α-cristobalite SiO2(101) with a single-silanol density of 4.9 nm⁻², band of the bend of OH bonded to Si (mixed with the Si-O stretch of OH bonded to Si; motion of the slab's own bonds; 2 modes per cell) at the reacting site before the step O-H* + SiMe3(OMe) → O-SiMe2(OMe)* + CH4, 1.6 nm² cell by PBEsol (remark: such values missed their lab check in r2SCAN+rVV10) → harmonic wavenumber (intensity-weighted mean) 991 cm-1